Computed values

RhAl [Pm-3m], free-standing 0.96 nm diameter [111] nanowire, 28 atoms per repeat, as Al14Rh14, 300 K, current along the wire
functional: RPBE on rescaled r²SCAN geometries
remark: not checked against measurements
ballistic conductance G$_b$: 4.76 G₀
ballistic Landauer conductance per cross-sectional area G/A: 0.501 ×10¹⁵ S/m²
conductance per unit cross section relative to bulk in the ballistic limit: 1.17
(σ/τ)/(σ/τ)_bulk at equal constant τ: 0.363

Au (gold) [Fm$\bar{3}$m], isolated [100] wire in vacuum, 1.32 nm in diameter,, 32 atoms per unit cell, T = 300 K, transport along the wire axis
functional: PBEsol on rescaled r²SCAN geometries
remark: not checked against measurements
G$_{ball}$ (ΔE$_F$ = -0.2 eV): 9.49 G₀
G$_{ball}$ (ΔE$_F$ = -0.1 eV): 10.6 G₀
G$_{ball}$ (ΔE$_F$ = +0.1 eV): 14.6 G₀
G$_{ball}$ (ΔE$_F$ = +0.2 eV): 13.1 G₀